Computed values

Crystal; Method; Result
+2% strained Pt₃Ge/Re/Ru(0001) surface at 250 °C; RPBE harmonic vibrations; "M-CO stretch of atop CO 423 cm⁻¹; C-O stretch of atop CO 2057 cm⁻¹"
Pt3Sn/Re/Pd(111) at +0.8% strain, 150 °C; RPBE harmonic vibrations; "M-CO stretch of atop CO 443 cm⁻¹; C-O stretch of atop CO 2051 cm⁻¹"
Cu/Ru(0001) with an interlayer of Rh (0 °C); RPBE harmonic vibrations; M-CO stretch of atop CO 391 cm⁻¹